First-principles data

Formula	Space group	Case	Functional	Remark	Surface energy γ [J m-2]	measured
Ga5 Mo2 (100)	P4/mbm, no. 127	4.6 Å film	GGA-PBEsol	doubtful: it includes the strain energy of another functional's geometry	1.55	-
omega-phase zirconium (0001)	-	14.5 Å film	rVV10	doubtful: it includes the strain energy of another functional's geometry	2.23	Zr (α (hcp), P63/mmc): mean surface energy 1.9 J/m²
Os1 Pt4 (10-11)	R-3m, no. 166	9.5 Å film	MACE-MPA-0 (machine-learned potential)	-	2.02	-
CsCl-type TaW (110)	-	4.6 Å film	PET-OMat-S (machine-learned potential)	-	2.71	-
α-tantalum metal (001)	-	10.0 Å film	SevenNet-0 (machine-learned potential)	-	2.68	Ta (Im-3m): mean surface energy 2.5 J/m² (solid-vapor, at the melting point)
Al1 B1 Ga1 Sb3 (11-20)	P3m1, no. 156	8.3 Å film	SevenNet-0 (machine-learned potential)	-	0.24	-
Ge2 Ir1 Ni1 (100)	Pmn21, no. 31	3.6 Å film	GGA-PBE	doubtful: it includes the strain energy of another functional's geometry	1.15	-
CuPt-ordered InAlP2 (11-20)	-	4.0 Å film	GGA-PBE	-	0.54	-
Al1 As1 Ti1 (010)	Fdd2, no. 43	4.4 Å film	GGA-PBE	-	1.33	-
aluminium (110)	Fm-3m, no. 225	5.7 Å film	GGA-PBEsol	-	1.04	Al (Fm-3m): mean surface energy 1.08 J/m² (solid at melting point)
Hf1 N2 Ti1 (010)	Pmmn, no. 59	8.8 Å film	SevenNet-l3i5 (machine-learned potential)	-	1.42	-
β-antimony(III,V) oxide (001)	-	3.9 Å film	GGA-PBEsol	-	0.97	-
Ge1 Pd1 Pt1 Si1 (010)	P21/m, no. 11	5.4 Å film	PET-MAD-S 1.6 (machine-learned potential)	-	1.34	-
hexagonal La2O3	P-3m1	(11-20) surface, 9.8 Å film	GGA-PBEsol	-	1.10	-
chalcopyrite CuTlSe2 (110)	-	4.1 Å film	CHGNet 0.3.0 (machine-learned potential)	-	0.15	-
L10 NiPt (101)	-	13.0 Å film	MEAM (force field)	-	1.66	-
N1 Re2 (10-10)	P63/mmc, no. 194	4.9 Å film	GGA-PBEsol	-	2.06	-
copper indium selenide (11-20)	R3m, no. 160	8.3 Å film	PET-MAD-S 1.6 (machine-learned potential)	-	0.37	-
Ba1 O2 S2 Sr1 Zn2 (010)	Amm2, no. 38	7.7 Å film	GGA-PBE	doubtful: it includes the strain energy of another functional's geometry	0.85	-
palladium monosilicide (001)	Pmmn, no. 59	5.0 Å film	vdW-DF	doubtful: it includes the strain energy of another functional's geometry	0.95	-
alpha-quartz germanium oxide (0001)	P3221, no. 154	11.4 Å film	MACE-MPA-0+D3(BJ) (machine-learned potential)	-	0.76	-
L11 NiCu (10-10)	-	4.9 Å film	EAM (force field)	-	1.83	-
molybdenum monophosphide (11-20)	P-6m2, no. 187	11.2 Å film	PET-OMAD-S (machine-learned potential)	-	2.53	-
Ti1 W2 (100)	Fmmm, no. 69	6.3 Å film	GGA-PBE	-	3.15	-
CuAu2	C2/c	(001) surface, 11.4 Å film	GGA-PBEsol	-	1.09	-
CsLuS2	R-3m	(11-20) surface, 7.9 Å film	optB86b-vdW	doubtful: it includes the strain energy of another functional's geometry	0.65	-
zincblende cadmium(II) sulfide (110)	-	10.3 Å film	GGA-PBEsol	-	0.43	-
Ge1 La1 Pt2 Si1 (100)	P4/nmm, no. 129	4.4 Å film	PW91	doubtful: it includes the strain energy of another functional's geometry	1.19	-
C1 O1 Ti2 (11-20)	R-3m, no. 166	7.5 Å film	RPBE	doubtful: it includes the strain energy of another functional's geometry	2.58	-
Ga3 In1 Sb4 (11-20)	R3m, no. 160	11.2 Å film	GGA-PBE	-	0.38	-
indium monochloride (001)	Cmcm, no. 63	6.8 Å film	r2SCAN meta-GGA	-	0.16	-
In3 P2 Sb1 (010)	Imm2, no. 44	19.3 Å film	PBEsol+D3(BJ)	-	0.95	-